Simulation summary

crystal & symmetry & system & theory & mean lattice thermal conductivity at 300 K by the Boltzmann equation in a learned potential [W/(m K)] & lattice thermal conductivity in its best direction at 300 K by the Boltzmann equation in a learned potential [W/(m K)] & lattice thermal conductivity in its worst direction at 300 K by the Boltzmann equation in a learned potential [W/(m K)] & ratio of the best direction's lattice thermal conductivity to the worst's at 300 K by the Boltzmann equation in a learned potential & mean lattice thermal conductivity with one isotope of each element at 300 K by the Boltzmann equation in a learned potential [W/(m K)] & mean width of the phonons, as a share of their frequency, at 300 K by the Boltzmann equation in a learned potential [%] \\
\hline
SeO3 (selenium trioxide) & #167 & temperature: 300 & Boltzmann equation in PET-MAD, on a structure that the potential relaxed and DFT didn't & 44.24 & 57.47 & 37.62 & 1.53 & 45.54 & 0.9 \\